| crystal | space group | case | method | result |
|---|---|---|---|---|
| intermetallic Ti5Ta2Pd | #42 | point defect O_i⁰, 32-atom cell | r²SCAN+D3(BJ) | DOS within ~0.4 eV of EF 1.147 states/eV per atom |
| ordered Zr0.6Ti0.4N | #139 | point defect Ti_Zr⁰ (site 2 of 2), 50-atom cell | r²SCAN+D3(BJ)-ATM | DOS within ~0.4 eV of EF 0.406 states/eV per atom |
| yttrium rhodium silicide YRh4Si2 | #136 | point defect As_Si, 1 in 8 | HSE | DOS within ~0.4 eV of EF 0.405 states/eV per atom |
| intermetallic MoIr7 | #225 | point defect Co_Ir (next to 12 Ir), 1 in 28 | GGA-PBEsol | DOS within ~0.4 eV of EF 0.809 states/eV per atom; spin polarization near the Fermi level -1.12 % |
| NbIr | P4/mmm | Ta substituting for Ir, 1 in 16 | SOGGA | DOS within ~0.4 eV of EF 0.739 states/eV per atom |
| α-MoB2 | - | point defect N_B, 6.25% N | DFT-LDA | DOS within ~0.4 eV of EF 0.378 states/eV per atom |
| triclinic IrTe2 | P-1 | - | r²SCAN | DOS within ~0.4 eV of EF 0.390 states/eV per atom |
| zirconium copper arsenide Zr4CuAs | #124 | point defect Au_Cu, 1 in 4 | r²SCAN | DOS within ~0.4 eV of EF 0.805 states/eV per atom |
| intermetallic Sr7Pd2Ag2 | #44 | point defect V_Ag⁰ (8-fold site), 33-atom cell | r²SCAN | DOS within ~0.4 eV of EF 0.599 states/eV per atom |
| Hf5Rh4Cu | P4/mmm | neutral Cu-on-Rh antisite (next to 1 Cu, 8 Hf and 5 Rh), 40-atom cell | MS1 | DOS within ~0.4 eV of EF 0.756 states/eV per atom |
| barium niobium sulfide Ba3Nb2S7 | #139 | point defect Sb_Nb, 1 in 4 | r²SCAN+SOC | DOS within ~0.4 eV of EF 0.311 states/eV per atom |
| intermetallic RuRh4Al5 | #123 | - | r²SCAN | DOS within ~0.4 eV of EF 0.248 states/eV per atom |